formula; system; functional; remark; result
homogeneous gas reaction in which IrCl(CO)3 oxidatively adds HCl to afford IrHCl2(CO)3; -; PW6B95-D3(BJ)//ωB97X-D3(BJ); the same calculation in ωB97M-V missed its lab check on activation energies; activation enthalpy at 298 K (from separated reactants, singlet path) 88.2 kJ/mol
the gas-phase reaction SiMe3(OiPr) → SiHMe3 + Me2CO; -; ωB97M(2)//PBE0-D3(BJ); not checked against measurements; activation enthalpy at 298 K (one step) 293.2 kJ/mol
gas-phase reaction Al(dmap)(CH3)2 → Al(CH3N(CH3)CH2CH(CH2)O)(CH3) + CH4; dmap: 1-dimethylamino-2-propoxide; rev-vdW-DF2//PBE0-D3(BJ); the same calculation in ωB97M-V missed its lab check on main-group barriers; activation enthalpy at 298 K (one step) 252.5 kJ/mol
gas-phase reaction MoO2Br2 + SiF(OSiH3)3 → MoO2BrF + SiBr(OSiH3)3; "second reactant: a molecular model of a fluoride; surface modeled: silica"; ωB97M-V//ωB97X-D3(BJ); not checked against measurements; activation enthalpy at 298 K (from separated reactants, singlet path) 100.1 kJ/mol
gas-phase reaction AlH3 → AlH + H2; -; CCSD(T)//PBE0-D3(BJ); not checked against measurements; activation enthalpy at 298 K (one step) 265.7 kJ/mol
gas-phase reaction Si3H8 + NH3 → SiH(SiH3)2(NH2) + H2; -; ωB97M(2)//PBE0-D3(BJ); "not checked against measurements; the barrier from the reactants' complex may be much higher"; activation enthalpy at 298 K (one step, from separated reactants) 159.5 kJ/mol
gas-phase reaction CH3CH(CH3)NCHCH3 → CH3CHCH2 + CH3CHNH; -; rev-vdW-DF2//PBE0-D3(BJ); the same calculation in ωB97M-V missed its lab check on main-group barriers; activation enthalpy at 298 K (one step) 233.1 kJ/mol
the gas-phase reaction CH3CH2OH + Si(NH2)(OSiH3)3 → NH3 + Si(OSiH3)3(OCH2CH3); "second reactant: a molecular model of an amino group on oxide; surface modeled: silicon oxynitride"; ωB97M-V//ωB97X-D3(BJ); not checked against measurements; activation enthalpy at 298 K (from separated reactants, singlet path) 56.0 kJ/mol
gas-phase reaction Bi(OMe)3 + H2O → Bi(OH)(OMe)2 + MeOH; -; ωB97M-V//PBE0-D3(BJ); "not checked against measurements; the barrier from the reactants' complex may be much higher"; "activation enthalpy at 298 K (one step, from separated reactants) 17.2 kJ/mol; Gibbs energy of activation at 298 K and 1 bar (one step, from separated reactants) 60 kJ/mol; Gibbs energy of activation at 500 K and 1 bar (one step, from separated reactants) 92 kJ/mol; Gibbs energy of activation at 700 K and 1 bar (one step, from separated reactants) 124 kJ/mol"
gas-phase reaction GeH3(SiH3) → GeH2 + SiH4; -; ωB97M-V//PBE0-D3(BJ); "this method missed its lab check; the saddle lies below the separated products"; "activation enthalpy at 298 K (one step) 149.5 kJ/mol; Gibbs energy of activation at 298 K and 1 bar (one step) 147 kJ/mol; Gibbs energy of activation at 500 K and 1 bar (one step) 146 kJ/mol; Gibbs energy of activation at 700 K and 1 bar (one step) 146 kJ/mol"
the gas-phase ligand exchange Pt(acac)2 + AlH(CH3)2 → PtH(acac) + Al(acac)(CH3)2; acac: acetylacetonate; r2SCAN-D4//ωB97X-D3(BJ); not checked against measurements; activation enthalpy at 298 K (from separated reactants, singlet path) -22.4 kJ/mol
gas-phase reaction As(OiPr)3 + NH3 → As(NH2)(OiPr)2 + iPrOH; -; PBE0-D3(BJ); "not checked against measurements; the barrier from the reactants' complex may be much higher"; "activation enthalpy at 298 K (one step, from separated reactants) 89.6 kJ/mol; activation entropy at 298 K and 1 bar (one step, from separated reactants) -157 J/(mol K)"
gas-phase reaction SiCl3(CH2CH2CH3) + HOSiH2OSiH2OH → SiCl2(CH2CH2CH3)(OSiH2OSiH2OH) + HCl; "second reactant: a molecular model of a pair of neighbouring silanols; surface modeled: silica"; r2SCAN-D4//ωB97X-D3(BJ); "not checked against measurements; a proton relay through the neighboring OH wasn't searched, and can be far lower; part of the path wasn't followed, so the barrier may be higher"; activation enthalpy at 298 K (from separated reactants, singlet path) 49.6 kJ/mol
gas-phase reaction HfCpCl3 + Si(OH)(NH2)3 → Hf(OSi(NH2)3)Cl3 + CpH; "second reactant: a molecular model of a silanol on nitride; surface modeled: silicon nitride"; r2SCAN-D4//ωB97X-D3(BJ); "not checked against measurements; another of the model's groups binds in the highest saddle, which may lie too low"; activation enthalpy at 298 K (from separated reactants, singlet path) -0.2 kJ/mol
gas-phase reaction CH3N(CH3)CHO → HN(CH3)2 + CO; -; PBE0-D3(BJ); the same calculation in ωB97M-V missed its lab check on main-group barriers; "activation enthalpy at 298 K (one step) 339.1 kJ/mol; activation entropy at 298 K and 1 bar (one step) 13 J/(mol K)"
gas-phase reaction TeMe2 + H2O → TeMe(OH) + CH4; -; PBE0-D3(BJ); "not checked against measurements; the barrier from the reactants' complex may be much higher"; "activation enthalpy at 298 K (one step, from separated reactants) 240.9 kJ/mol; activation entropy at 298 K and 1 bar (one step, from separated reactants) -146 J/(mol K)"
gas-phase reaction AlCl2(NiPr2) → AlHCl2 + iPrN=CMe2; -; ωB97M(2)//PBE0-D3(BJ); "not checked against measurements; the saddle lies below the separated products"; activation enthalpy at 298 K (one step) 127.5 kJ/mol
homogeneous gas reaction HfF4 + SiH3 → HfF3 + SiH3F (abstraction route); -; PBE0-D3(BJ)//ωB97X-D3(BJ); "the same calculation in ωB97M-V missed its lab check on activation energies; the saddle lies below the separated products; strong spin-orbit coupling is left out"; activation enthalpy at 298 K (from separated reactants, doublet path) 33.6 kJ/mol
homogeneous gas reaction WBr5 + CH3 → WBr4 + CH3Br (abstraction route); -; PW6B95-D3(BJ)//ωB97X-D3(BJ); "the same calculation in ωB97M-V missed its lab check on activation energies; strong spin-orbit coupling is left out"; activation enthalpy at 298 K (from separated reactants, triplet path) -9.4 kJ/mol
the gas-phase protolysis TiCl4 + H2O2 → Ti(OOH)Cl3 + HCl; -; r2SCAN-D4//ωB97X-D3(BJ); the same calculation in ωB97M-V missed its lab check on activation energies; activation enthalpy at 298 K (from separated reactants, singlet path) 5.2 kJ/mol
AlF3 + SiH2I2 → AlF2I + SiH2FI (gas-phase ligand exchange); -; PBE0-D3(BJ)//ωB97X-D3(BJ); not checked against measurements; activation enthalpy at 298 K (from separated reactants, singlet path) -11.6 kJ/mol
gas-phase reaction MoF6 + NH3 → MoF5(NH2) + HF; -; ωB97M(2)//PBE0-D3(BJ); "not checked against measurements; the barrier from the reactants' complex may be much higher"; activation enthalpy at 298 K (one step, from separated reactants) 76.9 kJ/mol
the gas-phase reaction HCl + Si(NH2)(OSiH3)3 → NH3 + SiCl(OSiH3)3; "second reactant: a molecular model of an amino group on oxide; surface modeled: silicon oxynitride"; r2SCAN-D4//ωB97X-D3(BJ); not checked against measurements; activation enthalpy at 298 K (from separated reactants, singlet path) -0.7 kJ/mol
the gas-phase oxidative addition IrCl(CO)3 + H2 → IrH2Cl(CO)3; -; PBE0-D3(BJ)//ωB97X-D3(BJ); the same calculation in ωB97M-V missed its lab check on activation energies; activation enthalpy at 298 K (from separated reactants, singlet path) 41.6 kJ/mol
the gas-phase reaction Pb(NMe2)4 → PbH(NMe2)3 + MeN=CH2; -; ωB97M-V//PBE0-D3(BJ); "not checked against measurements; spin-contaminated"; "activation enthalpy at 298 K (one step) 161.8 kJ/mol; Gibbs energy of activation at 298 K and 1 bar (one step) 152 kJ/mol; Gibbs energy of activation at 500 K and 1 bar (one step) 145 kJ/mol; Gibbs energy of activation at 700 K and 1 bar (one step) 139 kJ/mol"
the gas-phase addition WO2Cl2 + SiH4 → WH(O)(SiH3O)Cl2; -; PBE0-D3(BJ)//ωB97X-D3(BJ); not checked against measurements; activation enthalpy at 298 K (from separated reactants, singlet path) 54.4 kJ/mol
protolytic elimination of HCl from WCl5 + CH3OH to form W(CH3O)Cl4 in the gas phase; -; ωB97M-V//ωB97X-D3(BJ); "this method missed its lab check on activation energies; strong spin-orbit coupling is left out"; activation enthalpy at 298 K (from separated reactants, doublet path) -13.7 kJ/mol
BBr3 + Zn(C2H5)2 → BBr2CH2CH3 + Zn(C2H5)Br (gas-phase ligand exchange); -; PW6B95-D3(BJ)//ωB97X-D3(BJ); not checked against measurements; activation enthalpy at 298 K (from separated reactants, singlet path) 1.8 kJ/mol
In(CH3)3 + SiH2Cl2 → InH(CH3)2 + SiHCl2CH3 (gas-phase ligand exchange); -; CCSD(T)//ωB97X-D3(BJ); "not checked against measurements; its basis overbinds saddles with such heavy atoms, so the barrier is probably too low"; activation enthalpy at 298 K (from separated reactants, singlet path) 76.8 kJ/mol
gas-phase reaction Sn(OEt)4 + NH3 → Sn(NH2)(OEt)3 + EtOH; -; r2SCAN-D4//PBE0-D3(BJ); "not checked against measurements; the saddle lies below the separated products; the barrier from the reactants' complex may be much higher"; activation enthalpy at 298 K (one step, from separated reactants) -4.4 kJ/mol
gas-phase reaction NiCp2 + H2 → NiCpH + CpH; -; r2SCAN-D4//PBE0-D3(BJ); "not checked against measurements; the saddle lies below the separated products; oxidative addition wasn't searched"; activation enthalpy at 298 K (one step, from separated reactants) 145.1 kJ/mol
gas-phase reaction VO(OiPr)3 + H2O → VO(OH)(OiPr)2 + iPrOH; -; CCSD(T)//PBE0-D3(BJ); "not checked against measurements; the barrier from the reactants' complex may be much higher"; activation enthalpy at 298 K (one step, from separated reactants) 48.6 kJ/mol